DFT results

DFT (PBEsol) predicts that chalcopyrite-type CuPN₂ (-2.4% equibiaxial strain in (110)) (remark: without LO-TO splitting) has a top zone-centre optical mode of 1012 1/cm.

HSE06 hybrid DFT predicts that Ca₂RuNi₂ (Immm) has a DOS within ~0.2 eV of EF of 0.398 states/eV per atom.

DD-RSH-CAM predicts that Li₃Ag₂AuAt₆ (P31m) has a computed electronic band gap of 2.62 eV.

r2SCAN+D3(BJ)-ATM predicts that gamma-Ge3N4 (Fd-3m) (+3% uniaxial strain along [111]) has a V/N of 10.1 Å³ per atom.

PET-MAD-S 1.6 (machine-learned potential) predicts that La₄Zr₄Bi₃Pb (I4mm) has a V/N of 29.4 Å³ per atom.

r2SCAN meta-GGA predicts that HgSnSbBi (R3m) has a calculated density of 7.271 g/cm3, a mean nearest-neighbour (NN) spacing of 2.864 Å, a unit-cell edge length a of 4.729 Å, a lattice constant c of 23.00 Å and an average nearest-neighbor distance at the 4-coordinate Hg site of 2.841 Å.

LC-ωPBE gives BaS₂ (Immm) a computed minimum direct band gap of 7.861 eV.

MACE-MPA-0 (machine-learned potential) predicts that NaLi₂Zr₃Rh₃Sn₃ (Imm2) has a bulk modulus B0 of 125 GPa.

r2SCAN meta-GGA predicts that CsVBr₆ (C2/m) (remark: doubtful) has an effective mass of electrons of 2.00 m₀.

DFT (PBEsol) predicts that HgAu₅Cu₂ (I4/mmm) has a computed electronic band gap of 0.00 eV.

AM05 predicts that Ca₂LaTaO₆ (R3̄) has a directional harmonic mean hole mass ⟨1/mh*⟩⁻¹ of 2.789 m₀.

DFT (PBEsol) predicts that SrAl₂Te₄ (I422) has a V/N of 32.0 Å³ per atom.

r2SCAN meta-GGA gives Ni₂Pt₂Al (C2/m) a V/N of 13.0 Å³ per atom.

DFT (PBEsol) predicts that Y₂RuAl (P4/mmm) has a DOS within ~0.2 eV of EF of 0.529 states/eV per atom, a ⟨vF⟩ of 4.724 10⁵ m/s, a modulus of rigidity (Hill average) of 42.56 GPa, a VRH Young's modulus of 109.9 GPa, an elastic stiffness constant C11 of 153.4 GPa and an elastic stiffness constant C12 of 63.26 GPa.

HSE06 hybrid DFT predicts that LiGaO₂ (I4̄2d) has a computed minimum direct band gap of 5.032 eV. In the lab, LiGaO2 (orthorhombic, Pna21) shows a band gap of 5.6 eV.

HSE12s gives Gd₃GaO (Pm3̄m) ([001] axis strained uniaxially by -2.4%) (remark: not the ground state) a V/N of 21.7 Å³ per atom.